ordered Ga0.4Sc0.6N in C2/m, monoclinic, ε_biax = +2% in the (010) plane
functional: hybrid DFT (HSE06)
calculated smallest direct gap: 2.763 eV